Ru (ruthenium metal) [P63/mmc, no. 194], N-O interstitial pair, 96-site supercell, 4.14 Å apart, sharing no host neighbours, N beside 6 Ru, O beside 4 Ru by PBEsol on rescaled r²SCAN geometries (remark: not checked against measurements) => E_bind (> 0 attractive, < 0 repulsive) 0.017 eV
Mo (molybdenum) [Im-3m, no. 229], substitutional Al-Cl pair (both on Mo sites), 108-site supercell, 3.23 Å apart, on lattice sites 3.15 Å apart, sharing 2 host neighbours by DFT (r2SCAN) (remark: this method missed its lab check on indium's pairs in Cu and Ag; may not be converged with the k-mesh) => E_bind (> 0 attractive, < 0 repulsive) -0.095 eV